Computed values

Mg6ZnO7 in R-3m by DFT (PBEsol) -> softest optical mode frequency at q = 0 (negative if unstable) 92.34 1/cm, one-third of the trace of the high-frequency dielectric tensor 3.395, isotropic average of the lattice thermal conductivity tensor at 300 K 15.68 W/(m·K), κ_L perpendicular to c at 300 K 18.82 W/(m·K), lattice contribution to the c-axis thermal conductivity at 300 K 9.409 W/(m·K), average κ_L at 300 K (isotopically pure) 16.59 W/(m·K)
V2O5 in P-1, +1% uniaxial strain along [100] by PET-OMat-S+D3(BJ) (machine-learned potential) -> softest optical mode frequency at q = 0 (negative if unstable) 70.15 1/cm
MgZnPb2Br8 in #12, -3% uniaxial strain along [010] by PET-MAD-S 1.6+D3(BJ) (machine-learned potential) -> softest optical mode frequency at q = 0 (negative if unstable) 29.91 1/cm
thortveitite-type Sc2Ge2O7 in C2/m, +1.5% biaxial strain in the (100) plane, other dimensions held by rigid-ion Morse (force field) -> softest optical mode frequency at q = 0 (negative if unstable) 128.6 1/cm
ZnPbSn2P3Sb in #1, +1% biaxial strain in the (100) plane by GAM -> softest optical mode frequency at q = 0 (negative if unstable) 55.27 1/cm
BaYB2O6 in #148 by WC -> softest optical mode frequency at q = 0 (negative if unstable) 37.96 1/cm
YNiRh in #187 by BEEF-vdW -> softest optical mode frequency at q = 0 (negative if unstable) 126.2 1/cm
YScAl2N4 in #123 by hybrid DFT (HSE06) -> softest optical mode frequency at q = 0 (negative if unstable) -229.1 1/cm
Sc3NiCu2 in #65, at 2 GPa by DFT (PBEsol) -> softest optical mode frequency at q = 0 (negative if unstable) 47.19 1/cm
CaZrBi2 in #166, +2.4% uniaxial strain along [1-100] by DFT (PBEsol) -> softest optical mode frequency at q = 0 (negative if unstable) 86.12 1/cm
CaAgZnSi2 in I-4m2, -1.5% biaxial strain in the (001) plane by HSEsol -> softest optical mode frequency at q = 0 (negative if unstable) 104.8 1/cm
CoSi in #62 by GFN1-xTB (tight binding) (remark: doubtful: it relaxed to a cell whose proportions differ from the given one's by over 8%) -> softest optical mode frequency at q = 0 (negative if unstable) 119.0 1/cm